Simulation summary

[r2SCAN with HSE06 band edges] Ni5Ga3/ZnSe (001) stack (remark: this method failed its lab check): n-SBH = 1.19 eV, p-SBH = 1.10 eV
[r2SCAN] NiGe/3C-SiC (110) stack: interface energy per unit area = 2.38 J/m^2
[r2SCAN+rVV10 with HSE06 band edges] monolayer SnS2 on AuAl2(111) (remark: the sheet didn't stay whole; this method failed a lab check: a barrier's change between two contacts, against spectra): n-SBH = 0.368 eV, p-SBH = 2.096 eV
[r2SCAN with HSE06 band edges] largely disordered CdNi gate electrode on ZrO2, with 4.5 O/nm² at the interface (remark: a learned potential made the glass; doubtful): p-SBH = 3.10 eV
[a dielectric-dependent hybrid with spin–orbit coupling] BaTiO3–PbTiO3 heterointerface grown on SrTiO3(001) (remark: this method failed a lab check: barrier for electrons): conduction band discontinuity ΔE_c (positive if higher in PbTiO3) = 0.093 eV
[r2SCAN+rVV10] Pd (111)/layered boron nitride-structured BN (0001) interface (remark: this method failed its lab check): W_sep = 0.63 J/m^2, W_ad (capped at 2γ_metal) = 0.63 J/m^2, Young's contact angle = 132 deg
[r2SCAN+rVV10] rhombohedral PdCoO2 (01-12) on tetragonal CaO2 (001): shortest nearest-neighbor distance across the interface = 1.94 angstrom, interfacial dipole = 0.89 eV
[r2SCAN+rVV10 with dielectric-dependent hybrid r2SCAN band edges] tetragonal ZnSnP2 (110)/tetragonal AgInS2 (110) (remark: not checked against measurements): valence band discontinuity ΔE_v (positive if higher in ZnSnP2) = 0.67 eV, conduction band discontinuity ΔE_c (positive if higher in ZnSnP2) = 0.69 eV